DFT results

With r2SCAN on r2SCAN+rVV10 geometries, we obtain for a surface Ru atom (bonded to 9 Ru, and to N of the adsorbate; 0.1 Å above the adsorbate-free surface's top heavy atom) beside reacted SiMe3(NHSiMe3) (split into C5H16NSi2 (on Ru) and CH3 (on Ru)) on Ru(0001) (clean surface) (0.99 nm⁻² coverage) (remark: other products may be lower) a Bader charge of Ru (ground state) of 0.07 e and a Bader charge of Ru (with the core hole, counting its charge) of -0.21 e.
With r2SCAN on r2SCAN+rVV10 geometries, we obtain for a surface Ru atom (bonded to H, 6 Al and 4 Ru; level with the adsorbate-free surface's top heavy atom; one of 2 alike) beside intact adsorbed Ti(NMe2)4 on bare, unpassivated (110) RuAl (1.00 nm⁻² coverage) a Bader charge of Ru (ground state) of -1.77 e, a Bader charge of Ru (with the core hole, counting its charge) of -1.61 e and a range of the initial-state Ru 3d5/2 shifts over the like atoms (highest less lowest) of 0.06 eV.